First-principles data

1. Nb$_2$Zr$_2$Ge$_3$ (C2/m, monoclinic): r2SCAN+SOC calculated band gap 0.00 eV